Computed values

| Compound | Symmetry | Functional | Remark | Formation energy [eV per atom] | experimental value |
|---|---|---|---|---|---|
| CaAl2O4 | Fd-3m | GGA-PBEsol | - | -3.00 | CaAl2O4 (amorphous): formation enthalpy = -545 kcal/mol (298 K, glass) |
| V2ZrScSb2 | I4mm | rev-vdW-DF2 | - | -0.49 | - |
| Ir2Nb3Ti3 | R32 | WC | doubtful: it includes the strain energy of another functional's geometry | -0.54 | - |
| ZrVCN | I41md | mBEEF | - | -0.96 | - |